Simulation summary

Within hybrid DFT (HSE06), Zr2S in P63/mmc is found to have a lowest zone-centre optic mode frequency (negative when imaginary) of 90.52 cm-1.